formula & symmetry & functional & surface energy γ [J m⁻²] \\
\hline
HfTiZnN(001) slab & Cmcm & r2SCAN meta-GGA & 1.88 \\